## clean Cu(111), reaction C2H2N3* + H2O → triazole + OH* at a full inhibitor layer of 1,2,4-triazole (bound by triazole → C2H2N3* + ½ H2; 5.4 per nm²), 1.48 nm² supercell
r2SCAN+rVV10 results
remark: this method missed its lab check on layers' densities and losses
E(separated products) − E(separated reactants): 0.63 eV

## bare W(110), reaction [C8H20NSi]* + HfCl4 → Cl* + [C8H20NSi]HfCl3* at a full inhibitor layer of (tert-butyl)(dimethylamino)dimethylsilane (bound by SiMe2(tBu)(NMe2) → SiC8H20N* + ½ H2; 2.0 per nm²), 1.48 nm² cell
rev-vdW-DF2//r2SCAN+rVV10 results
remark: not checked against measurements
reaction energy before product desorption, relative to the separated reactants: 0.55 eV

## amorphous Al2O3 with 7.2 F per nm², reaction F* + Hf(MeCp)2Me(OMe) → OMe* + Hf(MeCp)2MeF (Hf(MeCp)2Me(OMe) = methoxo(methyl)bis(methylcyclopentadienyl)hafnium), 2.22 nm² cell
HSE06-D3(BJ)//r2SCAN+rVV10 results
remark: not checked against measurements; one patch of a glass that a learned potential made; the slab has a lower form
reaction energy before product desorption, relative to the separated reactants: -1.46 eV
E(separated products) − E(separated reactants): -0.07 eV
gaseous product desorption energy: 1.39 eV

## β-Si$_{3}$N$_{4}$(0001) surface terminated with 6.0 Si-H and 6.0 NH groups per nm², reaction N-H* + Ru(EtCp)2 → N-Ru(EtCp)* + EtCpH (Ru(EtCp)2 = bis(ethylcyclopentadienyl)ruthenium), 1.50 nm² supercell
ωB97M-V//r2SCAN+rVV10 results
remark: not checked against measurements; the gaseous product is hardly bound there
reaction energy before product desorption, relative to the separated reactants: 2.36 eV

## bare Ru(0001), reaction C12H28NSi* → CH2* + C11H26NSi* at a full inhibitor layer of (dimethylamino)dimethyl(octyl)silane (bound by SiMe2(nOct)(NMe2) → SiC12H28N* + ½ H2; 1.9 per nm²), 1.57 nm² cell
RPBE//r2SCAN+rVV10 results
remark: r2SCAN+rVV10 missed its lab check on layers' densities and losses; some of the layer's molecules broke further as it was packed; the products may lie far above their lowest places; the reference surface relaxed to a lower form
reaction energy to the adsorbed products: 0.14 eV

## hydroxylated monoclinic ZrO2(-111), with 4.5 bridging OH per nm², carrying the product of Mo(PhEt)2 → Mo(PhEt)* + PhEt, reaction Mo(PhEt)* + H2 → MoH(PhEt·H)*, 1.33 nm² cell
ωB97M-V//r2SCAN+rVV10 results
remark: not checked against measurements; the path runs on past a lower product; the precursor's own reaction is doubtful
reaction energy before product desorption, relative to the separated reactants: -0.50 eV

## HfO$_{2}$ (amorphous, 6.7 surface F per nm²), reaction [C4H9S]* + Ru(tmm)(CO)3 → [C4H9S]Ru(tmm)(CO)2* + CO (Ru(tmm)(CO)3 = tricarbonyl(trimethylenemethane)ruthenium) at a full inhibitor layer of butanethiol (bound by BuSH + F* → C4H9S* + HF; 4.2 per nm²), less one molecule per cell,, 1.19 nm² supercell
r2SCAN+rVV10 results
remark: not checked against measurements; one patch of a glass that a learned potential made; the slab has a lower form
reaction energy before product desorption, relative to the separated reactants: 0.70 eV

## methylated amorphous SiO2 (a model of SiOCH), with 2.8 Si-CH3 and 1.4 OH per nm², carrying the product of O-H* + Mo(MeCp)(CO)2(NO) → O-Mo(CO)2(NO)* + MeCpH, reaction Mo(CO)2(NO)* + H2 → Mo(CO)(NO)(H2)* + CO, 1.45 nm² supercell
r2SCAN+rVV10 results
remark: not checked against measurements; one patch of a glass that a learned potential made; the slab may have a lower form
reaction energy before product desorption, relative to the separated reactants: 1.26 eV
E(separated products) − E(separated reactants): 1.36 eV
gaseous product desorption energy: 0.10 eV

## TiN(111), with a full layer of O in the places of the next N, and H on one O in three, reaction Ru(C6H6)(chd) → Ru(C6H6)* + chd (Ru(C6H6)(chd) = (benzene)(1,3-cyclohexadiene)ruthenium), 0.93 nm² cell
optB88-vdW//r2SCAN+rVV10 results
remark: not checked against measurements
E(separated products) − E(separated reactants): 1.27 eV

## Mo(110), with half a layer of O in threefold hollows (2×1), reaction [C4H9S]* + Ru(tmm)(CO)3 → [C4H9S]Ru(tmm)(CO)2* + CO (Ru(tmm)(CO)3 = tricarbonyl(trimethylenemethane)ruthenium) at a full inhibitor layer of butanethiol (bound by BuSH → C4H9S* + ½ H2; 5.0 per nm²), less one molecule per cell,, 1.82 nm² cell
rev-vdW-DF2//r2SCAN+rVV10 results
remark: not checked against measurements; the reference layer relaxed to a lower form
reaction energy before product desorption, relative to the separated reactants: 1.57 eV
E(separated products) − E(separated reactants): 1.41 eV

## pristine TiC(100), reaction MoOCl4 → MoOCl3* + Cl*, 1.21 nm² supercell
r2SCAN+rVV10 results
remark: not checked against measurements
reaction energy before product desorption, relative to the separated reactants: -4.02 eV

## bare Co(0001), reaction C6H9* + H2 → hexyne + H* at a full inhibitor layer of 3-hexyne (bound by hexyne → C6H9* + ½ H2; 3.4 per nm²), 1.47 nm² cell
optB88-vdW//r2SCAN+rVV10 results
remark: r2SCAN+rVV10 missed its lab check on layers' densities and losses
reaction energy before product desorption, relative to the separated reactants: -0.75 eV
E(separated products) − E(separated reactants): 0.96 eV
reaction energy from the separated reactants to the separated products, with the surface annealed: 0.90 eV
gaseous product desorption energy: 1.71 eV